Computed values

Q: What does HSE06 give for an O vacancy near the interface of orthorhombic Hf0.5Zr0.5O2(100) on amorphous SiO2 (0.3 Å into the orthorhombic Hf0.5Zr0.5O2 from interface 1) (remark: one site in one model; a metastable level; this method missed its lab check)?
A: The transition level above valence band of orthorhombic Hf0.5Zr0.5O2 (+2/+1) is 4.64 eV and the transition level above valence band of orthorhombic Hf0.5Zr0.5O2 (+1/0) is 3.07 eV.